Simulation summary

Compound & System & Functional & Remark & Open-circuit LA velocity along c, vL^D [km/s] \\
\hline
wurtzite Al0.83Sc0.17N with Y on 8.33% of the cation sites & stress-free, one quasi-random Al36Sc8Y4N48 cell & DFT (r2SCAN) & - & 9.07 \\
wurtzite AlN with Ge on 12.5% of the cation sites and compensating vacancies on 4.17% of the cation sites & stress-free, one quasi-random Al40Ge6N48 cell & r²SCAN+rVV10 & - & 10.25 \\
cation-deficient wurtzite Al0.75Sc0.25N with 4.17% of cation sites vacant to compensate Ti on 12.5% of cation sites & stress-free, one quasi-random Al28Sc12Ti6N48 cell & DFT (LDA) & - & 7.81 \\
wurtzite AlN with Ge on 18.8% of the cation sites and compensating vacancies on 6.25% of the cation sites & stress-free, one quasi-random Al36Ge9N48 cell & hybrid DFT (HSE06) & - & 9.78 \\
wz-AlN:B,Lu with 16.7% B and 16.7% Lu as percentages of all cation sites & stress-free, one quasi-random Al32B8Lu8N48 cell & DFT (LDA) & - & 8.08 \\
w-AlN:Er with Er at 50% of cation sites & stress-free, one quasi-random Al24Er24N48 cell & hybrid DFT (HSE06) & - & 5.75 \\
w-GaN:Sc with Sc at 8.33% of cation sites & stress-free, one quasi-random Ga44Sc4N48 cell & DFT (PBEsol) & not checked against measurements & 7.66 \\
wz-GaN:Sr,Hf with 4.17% Sr and 4.17% Hf as percentages of all cation sites & stress-free, one quasi-random Ga44Sr2Hf2N48 cell & DFT (r2SCAN) & not checked against measurements & 7.41 \\